With HSE06, we obtain for Cs₂RbTl₃I₆ (space group #12) a shortest Cs nearest-neighbour distance of 3.835 angstrom and a maximum first-shell Cs–neighbour separation r_max of 3.842 angstrom.